DFT results

AlMg2NaS4 (space group No. 121)
functional: GGA-PBEsol
long-wavelength index of refraction (isotropic average): 2.031
birefringence n_∥ − n_⊥ relative to the optic axis: 0.019

magnesium germanium nitride (space group No. 122)
functional: GGA-PBEsol
long-wavelength index of refraction (isotropic average): 2.258
birefringence n_∥ − n_⊥ relative to the optic axis: 0.091

HfSn2GeO8 (space group P2/m)
functional: GGA-PBEsol
long-wavelength index of refraction (isotropic average): 2.146

ordered Mg0.25Cd0.25Zn0.5Te (space group No. 111)
functional: GGA-PBEsol
remark: doubtful: two programs disagree under PBEsol
long-wavelength index of refraction (isotropic average): 2.836

ordered HfSn0.5Ge0.5O4 (space group No. 65)
functional: GGA-PBEsol
long-wavelength index of refraction (isotropic average): 2.147

ScSbSe3 (space group No. 11)
functional: r²SCAN
remark: doubtful
long-wavelength index of refraction (isotropic average): 3.113

KAlS2 (space group I-4m2)
functional: GGA-PBEsol
long-wavelength index of refraction (isotropic average): 2.091
birefringence n_∥ − n_⊥ relative to the optic axis: -0.105

HfMgF6 (space group No. 12)
functional: r²SCAN
long-wavelength index of refraction (isotropic average): 1.390

ordered KNa0.5Li0.5S (space group No. 115)
functional: GGA-PBEsol
long-wavelength index of refraction (isotropic average): 1.910
birefringence n_∥ − n_⊥ relative to the optic axis: -0.009

yttrium niobate (space group No. 141)
functional: GGA-PBEsol
long-wavelength index of refraction (isotropic average): 2.022
birefringence n_∥ − n_⊥ relative to the optic axis: 0.162

Ga2MgGeN4 (space group No. 121)
functional: GGA-PBEsol
long-wavelength index of refraction (isotropic average): 2.368
birefringence n_∥ − n_⊥ relative to the optic axis: 0.035

ordered Cs1.5Rb0.5PdSe2 (space group No. 5)
functional: r²SCAN
long-wavelength index of refraction (isotropic average): 2.403